With r²SCAN, we obtain for Al_Si near the interface of the Si3N4-capped polar faces of Al0.25Ga0.75N (1.7 Å into the amorphous Si3N4 from interface 1, the metal face, (0001), of Al0.25Ga0.75N against Si3N4, at a site bonded to 4 N, Fermi level at the VBM of Al0.25Ga0.75N, against fcc Al and Si) (remark: one site in one model; not checked against measurements) a ΔEf, charge state +1 of 1.55 eV, a ΔEf, charge state 0 of 1.37 eV and a ΔEf, charge state -1 of 1.98 eV.
Calculations on (O2)_i in a-GaZnO (Ga:Zn = 1:1) (mean over sites beside voids, Fermi level at the conduction band minimum, against O2 gas) with HSE06 (relaxed in HSE06) (remark: a learned potential made the glass; not checked against measurements, and a related check on crystals missed; without dispersion) yield a ΔEf (charge 0) of 0.97 eV, a ΔEf (charge -1) of -0.03 eV and a ΔEf (charge -2) of -0.97 eV.
With HISS, we obtain for the C interstitial near the SiO2/4H-SiC(11-20) interface (0.7 Å into the 4H-SiC from interface 2, bonded to 1 C + 3 Si at charge +2, bonded to 1 C + 3 Si at charge -2, Fermi level at the VBM of 4H-SiC, against graphite) (remark: one site in one model; its depth differs with its charge; not checked against measurements) a ΔEf, charge state +1 of 0.07 eV.
Calculations on the Pt(c-CCHCHCHCH)(CH3)3 adsorbate on the (111) facet of Pt with RPBE//rev-vdW-DF2 (remark: the same calculation in rev-vdW-DF2 missed its lab check; an adsorbate's ring lies on the surface, and has nearly left its metal; a pose with a barely broken bond is lower; some starts fell apart, so it may be short-lived) yield a formation energy relative to Pt(s), CH4(g) and H2(g) of 9.98 eV.
With r²SCAN, we obtain for an O vacancy near the interface of monoclinic ZrO2(001) on amorphous SiO2 (4.6 Å into the amorphous SiO2 from interface 2, at a site bonded to 2 Si, Fermi level at the VBM of monoclinic ZrO2, against O2 molecules) (remark: one site in one model; not checked against measurements) a ΔEf, charge state +1 of 5.12 eV and a ΔEf, charge state 0 of 5.77 eV.
Calculations on AlH(CH3) adsorbed on Al-terminated Al3Ta(110) precovered with 5.7 I per nm² (1.4 nm² cell) with RPBE//rev-vdW-DF2 (remark: the same calculation in rev-vdW-DF2 missed its lab check on clean surfaces; the layer rearranges into a higher form than its reference, and a lower one may exist; an adsorbed state may be short-lived) yield a ΔE_form with Al(s) and CH4(g) as reference states of 0.51 eV and a weakening of adsorption relative to the clean surface (positive if weaker) of 0.13 eV.
With optB88-vdW//rev-vdW-DF2, we obtain for SiH3 on acac-precovered Mo(110) (1.7 acac/nm²) (1.75 nm² cell, acac: acetylacetonate) (remark: the same calculation in rev-vdW-DF2 missed its lab check on clean surfaces; an adsorbed state may be short-lived; the search may have missed a lower arrangement of the layer) a formation energy relative to SiH4(g) and H2(g) of -1.98 eV.
Calculations on a near-interface H_i at the GaN(0001)/Al2SiO5 interface (2.8 Å into the amorphous Al2SiO5 from interface 2, the N face, (000-1), of GaN against Al2SiO5, bonded to 1 O at charge +1, bonded to 1 Al at charge -1, Fermi level at the VBM of GaN, against H2 molecules) with r²SCAN (remark: one site in one model; its depth differs with its charge; not checked against measurements) yield a ΔEf, charge state +1 of -1.77 eV.
Calculations on interstitial H near the Al2O3/As-terminated GaAs(001) interface (7.3 Å into the GaAs from interface 2, the lower As-terminated (001) face of GaAs against Al2O3, bonded to 1 As + 1 Ga at charge +1, bonded to 1 Ga at charge -1, Fermi level at the VBM of GaAs, against H2 molecules) with HSE06 (remark: one site in one model; not checked against measurements) yield a ΔEf, charge state +1 of 0.74 eV and a ΔEf, charge state 0 of 1.84 eV.
With rev-vdW-DF2, we obtain for SiH2CH3 adsorbed on Si-terminated CoSi2(111) precovered with 9.9 Cl per nm² (1.12 nm² cell) (remark: this method missed its lab check on clean surfaces; the surface itself rearranges; the layer rearranges into a higher form than its reference, and a lower one may exist; an adsorbed state may be short-lived; the layer has a lower arrangement that the search missed; may include a further rebuilding of the surface) a reaction energy to form it from the gases CH4, SiH4 and H2 of 0.95 eV and a weakening of adsorption relative to the clean surface (positive if weaker) of 1.59 eV.
With RPBE//rev-vdW-DF2, we obtain for MoP on β-Mo2N(001) with both Mo and N atoms in the terminating layer (remark: the same calculation in rev-vdW-DF2 missed its lab check) a formation energy relative to Mo(s), PH3(g) and H2(g) of 0.00 eV.
With rev-vdW-DF2, we obtain for atomic H adsorbed on Si-terminated PtSi(011) (axes b < a < c) precovered with 7.6 Pt per nm² (1.58 nm² cell) (remark: this method missed its lab check on clean surfaces; the surface itself rearranges; the layer rearranges into a lower form than its reference) an E_form (ref. H2(g)) of -0.61 eV and a weakening of adsorption relative to the clean surface (positive if weaker) of 0.03 eV.